monoclinic MgCd2STe2(010) (#8), film 4.4 angstroms in thickness | HSE06 | calculated energy band gap 3.3 eV
Sc3Ta2NbC6, thin (010)-oriented layer, thickness ≈ 14 Å, indexed as {11-20} in the underlying hexagonal cell | r²SCAN | work function Φ 3.8 eV
Ga3PAs2 (Cmc21) | HSE06 | V/N 22 Å³ per atom
InGaAl4Sb6 (Pm) | mTASK | calculated widest gap in the density of states around EF 1.491 eV | calculated HOMO-LUMO energy gap ΔEHL 1.491 eV
Zr2InN MAX phase, C substituting for N, on 1 of 8 sublattice sites | SCAN+rVV10 | density of electronic states g(E) within roughly 0.4 eV on either side of the Fermi level 0.388 states/eV per atom
tetragonal In2Ga2PAs3 (#115), Cd substituting for Ga, on 1 of 8 sublattice sites | r²SCAN | cell length a 4.128 Å | c-axis lattice parameter 11.82 Å | average distance from the impurity site to the 4 nearest atoms 2.605 Å | relative change in mean atomic volume 1.148 %
Ca2Zn4AlGe3 (P-4m2), Ni substituting for Zn (site 3 of 3), 1 in 16 | MACE-MPA-0 (machine-learned potential) | substitution energy E_sub -0.8 eV
tetragonal RbKMg2Bi2 (#99) | r²SCAN | cell length a 4.932 Å | c-axis lattice parameter 8.599 Å | crystal density 4.693 g/cc | average nearest-neighbour interatomic distance 3.236 Å | mean separation ⟨d⟩ between bismuth and its 4 closest neighbors 2.996 Å
cubic TaRuCoGa(110) (#216), film 8.5 angstroms in thickness | AM05 (remark: doubtful: it includes the strain energy of another functional's geometry) | surface energy γ 2.3 J m-2
monoclinic Sc6O5 (#12) | LDA (remark: doubtful: it includes the strain energy of another functional's geometry) | E_f -3.1 eV/atom
trigonal Sr3Ga3Ge2NbO14 (#150), Al substituting for Ga, on 1 of 6 sublattice sites | HSE06 | cell length a 8.396 Å | c-axis lattice parameter 5.105 Å | average distance from the impurity site to the 4 nearest atoms 1.777 Å | relative change in mean atomic volume -0.560 %
tetragonal CaLa2Zn(110) (#99), film 12.9 angstroms in thickness | HSE06 | work function Φ 2.8 eV